Simulation summary

Formula; Space group; System; Theory; Remark; Defect formation energy [eV]
Ag3Au12Mn; P4/mmm, no. 123; neutral gold monovacancy (site 2 of 5), 32-atom cell, from the pure elements; r2SCAN+rVV10; doubtful: it includes the strain energy of another functional's geometry; 0.95
AlKRbF5; Pmmm, no. 47; neutral rubidium self-interstitial, 32-atom cell, from the pure elements; PBEsol+D3(BJ); doubtful: it includes the strain energy of another functional's geometry; 0.85
HfSiC2; P3m1; neutral Hf vacancy (site 2 of 4), 48-atom cell, from the pure elements; r2SCAN+SOC; doubtful: it includes the strain energy of another functional's geometry; 8.82
InTi3S6; P-3m1, no. 164; neutral sulfur self-interstitial, 30-atom cell, from the pure elements; r²SCAN; doubtful: it includes the strain energy of another functional's geometry; -0.54
ordered SnS0.5Se1.5; Pmn21, no. 31; neutral tin monovacancy (next to 2 S and 4 Se), 24-atom cell, from the pure elements; DFT-LDA; doubtful: it includes the strain energy of another functional's geometry; 2.54
Al6MoTi; P4/mmm, no. 123; neutral nitrogen at an interstitial site, 32-atom cell, from the pure elements; r2SCAN+SOC; -; -0.21
Al5InP6; C222, no. 21; neutral phosphorus-on-aluminum antisite defect (site 2 of 3), 24-atom cell, from the pure elements; GGA-PBEsol; -; 2.78
AuPt9V2; P4/mmm, no. 123; neutral platinum monovacancy (site 1 of 4), 24-atom cell, from the pure elements; GGA-PBEsol; -; 1.12